Simulation summary

Within HSE06, silver orthoarsenate (space group P-43n, no. 218) is found to have a magnetization M of 0.00 μB/atom.